r2SCAN with spin–orbit coupling gives LaAgO3 (Pbcm) (remark: The undoped crystal's own electrons and holes change the coefficient by 10 μV/K or more up to 10¹⁸ per cm³ at 900 K, and the second set's often at heavier doping and lower temperature too. Those values hang on the gap, and on giving electrons and holes the same relaxation time. r2SCAN usually makes a gap too narrow. HSE06 gives these bands a gap of 2.71 eV) an intrinsic carrier conc. (T = 900 K) of 9.8e+16 cm^-3. r2SCAN with spin–orbit coupling predicts that CsAuCl4 (C2/c) has an intrinsic carrier conc. (T = 900 K) of 5.7e+15 cm^-3. r2SCAN with spin–orbit coupling gives IrSbSe4 (C2/m) (remark: The undoped crystal's own electrons and holes change the coefficient by 10 μV/K or more up to 10¹⁸ per cm³ at 600 K and up to 10¹⁹ at 900 K, and the second set's often at heavier doping and lower temperature too. Those values hang on the gap, and on giving electrons and holes the same relaxation time. r2SCAN usually makes a gap too narrow. HSE06 gives these bands a gap of 0.95 eV) an intrinsic carrier conc. (T = 300 K) of 1.8e+14 cm^-3, an intrinsic carrier conc. (T = 600 K) of 3.5e+17 cm^-3 and an intrinsic carrier conc. (T = 900 K) of 6.5e+18 cm^-3. r2SCAN with spin–orbit coupling gives BeZnGe2As4 (I-42m) (remark: The undoped crystal's own electrons and holes change the coefficient by 10 μV/K or more up to 10¹⁹ per cm³ at 300 K, up to 10²⁰ at 600 K and up to 10²⁰ at 900 K, and the second set's often at heavier doping and lower temperature too. Those values, of which some even have their sign reversed, hang on the gap, and on giving electrons and holes the same relaxation time. r2SCAN can close a real gap. HSE06 gives these bands a gap of 0.37 eV) an intrinsic carrier conc. (T = 300 K) of 2.2e+18 cm^-3, an intrinsic carrier conc. (T = 600 K) of 9e+18 cm^-3 and an intrinsic carrier conc. (T = 900 K) of 2.1e+19 cm^-3. HSE06 with spin–orbit coupling gives HfRuIrAl (F-43m) an intrinsic carrier conc. (T = 300 K) of 2.1e+15 cm^-3, an intrinsic carrier conc. (T = 600 K) of 6.3e+17 cm^-3 and an intrinsic carrier conc. (T = 900 K) of 5.6e+18 cm^-3. r2SCAN with spin–orbit coupling predicts that Ge2S3 (Pnma) (remark: The undoped crystal's own electrons and holes change the coefficient by 10 μV/K or more up to 10¹⁹ per cm³ at 600 K and up to 10¹⁹ at 900 K, and the second set's often at heavier doping and lower temperature too. Those values, of which some even have their sign reversed, hang on the gap, and on giving electrons and holes the same relaxation time. r2SCAN usually makes a gap too narrow. HSE06 gives these bands a gap of 0.99 eV) has an intrinsic carrier conc. (T = 300 K) of 1.3e+15 cm^-3, an intrinsic carrier conc. (T = 600 K) of 7.9e+17 cm^-3 and an intrinsic carrier conc. (T = 900 K) of 8.8e+18 cm^-3. HSE06 with spin–orbit coupling gives TaO2 (I41/a) an intrinsic carrier conc. (T = 900 K) of 2.6e+17 cm^-3. HSE06 with spin–orbit coupling predicts that Sr4Sn4O11 (P1) has an intrinsic carrier conc. (T = 900 K) of 9.3e+14 cm^-3. r2SCAN with spin–orbit coupling predicts that InSb2S4Cl (C2/m) has an intrinsic carrier conc. (T = 900 K) of 4.7e+15 cm^-3. r2SCAN with spin–orbit coupling predicts that MoGe2 (Pnma) (remark: The undoped crystal's own electrons and holes change the coefficient by 10 μV/K or more up to 10²¹ per cm³ at 300 K, up to 10²¹ at 600 K and up to 10²¹ at 900 K, and the second set's often at heavier doping and lower temperature too. Those values, of which some even have their sign reversed, hang on the overlap, and on giving electrons and holes the same relaxation time. HSE06 gives these bands no gap) has an intrinsic carrier conc. (T = 300 K) of 2.8e+20 cm^-3, an intrinsic carrier conc. (T = 600 K) of 3.4e+20 cm^-3 and an intrinsic carrier conc. (T = 900 K) of 4.3e+20 cm^-3. HSE06 with spin–orbit coupling gives Mg3HfTi2N6 (C2/m) an intrinsic carrier conc. (T = 900 K) of 1e+16 cm^-3. r2SCAN with spin–orbit coupling predicts that ordered Ge0.25Si0.75 (P-4m2) (remark: The undoped crystal's own electrons and holes change the coefficient by 10 μV/K or more up to 10¹⁸ per cm³ at 600 K and up to 10¹⁹ at 900 K, and the second set's often at heavier doping and lower temperature too. Those values hang on the gap, and on giving electrons and holes the same relaxation time. r2SCAN usually makes a gap too narrow. HSE06 gives these bands a gap of 0.89 eV) has an intrinsic carrier conc. (T = 300 K) of 3e+14 cm^-3, an intrinsic carrier conc. (T = 600 K) of 1.8e+17 cm^-3 and an intrinsic carrier conc. (T = 900 K) of 2.3e+18 cm^-3. r2SCAN with spin–orbit coupling gives ZnAl4As4Se (R3m) an intrinsic carrier conc. (T = 900 K) of 1.5e+15 cm^-3. HSE06 with spin–orbit coupling predicts that TiCoRuAl (F-43m) has an intrinsic carrier conc. (T = 600 K) of 8.1e+16 cm^-3 and an intrinsic carrier conc. (T = 900 K) of 2.1e+18 cm^-3. r2SCAN with spin–orbit coupling predicts that HgCd2Se2S (Cmc21) (remark: The undoped crystal's own electrons and holes change the coefficient by 10 μV/K or more up to 10¹⁸ per cm³ at 600 K and up to 10¹⁹ at 900 K, and the second set's often at heavier doping and lower temperature too. Those values, of which some even have their sign reversed, hang on the gap, and on giving electrons and holes the same relaxation time. r2SCAN usually makes a gap too narrow. HSE06 gives these bands a gap of 1.11 eV) has an intrinsic carrier conc. (T = 600 K) of 2.6e+16 cm^-3 and an intrinsic carrier conc. (T = 900 K) of 4.2e+17 cm^-3. HSE06 with spin–orbit coupling predicts that GaGeAsSe (P3m1) has an intrinsic carrier conc. (T = 600 K) of 9.6e+14 cm^-3 and an intrinsic carrier conc. (T = 900 K) of 7e+16 cm^-3. r2SCAN with spin–orbit coupling gives ordered Sn0.5Ge0.5Te (R3m) (remark: The undoped crystal's own electrons and holes change the coefficient by 10 μV/K or more up to 10¹⁹ per cm³ at 300 K, up to 10²⁰ at 600 K and up to 10²⁰ at 900 K, and the second set's often at heavier doping and lower temperature too. Those values, of which some even have their sign reversed, hang on the overlap, and on giving electrons and holes the same relaxation time. r2SCAN can close a real gap. HSE06 gives these bands a gap of 0.05 eV) an intrinsic carrier conc. (T = 300 K) of 1.9e+19 cm^-3, an intrinsic carrier conc. (T = 600 K) of 4.4e+19 cm^-3 and an intrinsic carrier conc. (T = 900 K) of 8.3e+19 cm^-3. HSE06 with spin–orbit coupling gives AuCdSb (F-43m) an intrinsic carrier conc. (T = 300 K) of 1.9e+21 cm^-3, an intrinsic carrier conc. (T = 600 K) of 1.9e+21 cm^-3 and an intrinsic carrier conc. (T = 900 K) of 2e+21 cm^-3. HSE06 with spin–orbit coupling predicts that half-Heusler ScPdBi has an intrinsic carrier conc. (T = 300 K) of 3.7e+17 cm^-3, an intrinsic carrier conc. (T = 600 K) of 9.3e+18 cm^-3 and an intrinsic carrier conc. (T = 900 K) of 3.4e+19 cm^-3. r2SCAN with spin–orbit coupling gives Y2ScIn3Se6 (C2/m) (remark: The undoped crystal's own electrons and holes change the coefficient by 10 μV/K or more up to 10¹⁸ per cm³ at 900 K, and the second set's often at heavier doping and lower temperature too. Those values hang on the gap, and on giving electrons and holes the same relaxation time. r2SCAN usually makes a gap too narrow. HSE06 gives these bands a gap of 0.95 eV) an intrinsic carrier conc. (T = 600 K) of 1.2e+17 cm^-3 and an intrinsic carrier conc. (T = 900 K) of 1.9e+18 cm^-3. HSE06 with spin–orbit coupling gives AgIn3As2S2 (P-4m2) an intrinsic carrier conc. (T = 600 K) of 1.6e+16 cm^-3 and an intrinsic carrier conc. (T = 900 K) of 3.1e+17 cm^-3. HSE06 with spin–orbit coupling gives Nb2Co2GaSb (I-42d) an intrinsic carrier conc. (T = 600 K) of 9e+14 cm^-3 and an intrinsic carrier conc. (T = 900 K) of 1.2e+17 cm^-3. r2SCAN with spin–orbit coupling predicts that K2CuVS4 (Fddd) (remark: The undoped crystal's own electrons and holes change the coefficient by 10 μV/K or more up to 10¹⁸ per cm³ at 900 K, and the second set's often at heavier doping and lower temperature too. Those values hang on the gap, and on giving electrons and holes the same relaxation time. r2SCAN usually makes a gap too narrow. HSE06 gives these bands a gap of 2.29 eV) has an intrinsic carrier conc. (T = 900 K) of 1.3e+17 cm^-3. r2SCAN with spin–orbit coupling predicts that ThB6 (Pm-3m) (remark: The undoped crystal's own electrons and holes change the coefficient by 10 μV/K or more up to 10²¹ per cm³ at 300 K, up to 10²¹ at 600 K and up to 10²¹ at 900 K, and the second set's often at heavier doping and lower temperature too. Those values, of which some even have their sign reversed, hang on the overlap, and on giving electrons and holes the same relaxation time. r2SCAN can close a real gap) has an intrinsic carrier conc. (T = 300 K) of 6.2e+21 cm^-3, an intrinsic carrier conc. (T = 600 K) of 6.2e+21 cm^-3 and an intrinsic carrier conc. (T = 900 K) of 6.3e+21 cm^-3.